Crystal & Space group & System & Functional & Isotropic ¹⁷O hyperfine constant A_iso [MHz] & Anisotropic ¹⁷O hyperfine coupling constant b (A∥ = a + 2b) [MHz] & ¹⁷O quadrupolar coupling constant C_Q [MHz] & Quadrupole asymmetry parameter & Voronoi spin population of the atom [electrons] & s-projected spin magnetization within the atom's PAW sphere [electrons] \\
\hline
ordered Hf0.5Zr0.5O2 & Pc, No. 7 & Rh substitutional on Hf, polar orthorhombic phase, Hf and Zr in alternate (001) planes, charge -2, spin 1/2, about C1 symmetry, nucleus: O with 2 Zr at 2.14 to 2.22 Å, 1 Rh at 2.15 Å and 1 Hf at 2.22 Å, 2.15 Å from the atom with the most spin & DFT-HSE06 & -9.01 & -1.30 & -1.76 & 0.76 & 0.005 & 0.001 \\